isolated Ru adatom on the single-layer W0.75Ru0.25/W(110) surface alloy by transition-state theory on PBEsol with r2SCAN+rVV10's prefactor (remark: not checked against measurements; the added element's arrangement is assumed) → k_hop per path along the easiest direction (T = 25 °C) 2e-05 s⁻¹, k_hop per path along the easiest direction (T = 100 °C) 0.050 s⁻¹, k_hop per path along the easiest direction (T = 250 °C) 370 s⁻¹, k_hop per path along the easiest direction (T = 400 °C) 51000 s⁻¹
a single Pd adatom on Cu(110) by transition-state theory on PBEsol with r2SCAN+rVV10's prefactor (remark: the same calculation in r2SCAN+rVV10 missed its lab check on barriers) → k_hop per path along the easiest direction (T = 25 °C) 450000 s⁻¹, k_hop per path along the easiest direction (T = 100 °C) 9.8e+06 s⁻¹, k_hop per path along the easiest direction (T = 250 °C) 3.3e+08 s⁻¹, k_hop per path along the easiest direction (T = 400 °C) 2.3e+09 s⁻¹
single Co adatom on graphene under 3% of biaxial tension by transition-state theory on r2SCAN+rVV10 (remark: this method missed its lab check on barriers; assumes that the spin changes freely along the path; only a scale, as the barrier is under 3 kT) → k_hop per path along the easiest direction (T = 400 °C) 9.8e+11 s⁻¹
Os monomer on bare MgO(100) by transition-state theory on rev-vdW-DF2 with r2SCAN+rVV10's prefactor (remark: the same calculation in r2SCAN+rVV10 missed its lab check on barriers; functionals disagree on its spin) → k_hop per path along the easiest direction (T = 25 °C) 990 s⁻¹, k_hop per path along the easiest direction (T = 100 °C) 59000 s⁻¹, k_hop per path along the easiest direction (T = 250 °C) 6.3e+06 s⁻¹, k_hop per path along the easiest direction (T = 400 °C) 8.4e+07 s⁻¹
single silver adatom on 4H-SiC(0001) bearing one H on each top Si atom by transition-state theory on r2SCAN+rVV10 (remark: this method missed its lab check on barriers; the search for paths was incomplete; only a scale, as the barrier is under 3 kT) → k_hop per path along the easiest direction (T = 25 °C) 2.2e+11 s⁻¹, k_hop per path along the easiest direction (T = 100 °C) 2.6e+11 s⁻¹, k_hop per path along the easiest direction (T = 250 °C) 3.1e+11 s⁻¹, k_hop per path along the easiest direction (T = 400 °C) 3.4e+11 s⁻¹
a single W adatom on monolayer h-BN under 3% of biaxial tension by transition-state theory on HSE06//r2SCAN+rVV10 (remark: the same calculation in r2SCAN+rVV10 missed its lab check on barriers; functionals disagree on its spin; the prefactor is assumed, and may be tenfold off; only a scale, as the barrier is under 3 kT) → k_hop per path along the easiest direction (T = 25 °C) 3.3e+12 s⁻¹, k_hop per path along the easiest direction (T = 100 °C) 4.7e+12 s⁻¹, k_hop per path along the easiest direction (T = 250 °C) 7.6e+12 s⁻¹, k_hop per path along the easiest direction (T = 400 °C) 1.1e+13 s⁻¹
a single Ni adatom on Re(0001) by transition-state theory on r2SCAN+rVV10 (remark: this method missed its lab check on barriers) → k_hop per path along the easiest direction (T = 25 °C) 9.9e+06 s⁻¹, k_hop per path along the easiest direction (T = 100 °C) 1.3e+08 s⁻¹, k_hop per path along the easiest direction (T = 250 °C) 2.6e+09 s⁻¹, k_hop per path along the easiest direction (T = 400 °C) 1.4e+10 s⁻¹
a single Ga adatom on bare AlN(10-10) by transition-state theory on PBEsol with r2SCAN+rVV10's prefactor (remark: the same calculation in r2SCAN+rVV10 missed its lab check on barriers; only a scale, as the barrier is under 3 kT) → k_hop per path along the easiest direction (T = 250 °C) 1.8e+11 s⁻¹, k_hop per path along the easiest direction (T = 400 °C) 3.2e+11 s⁻¹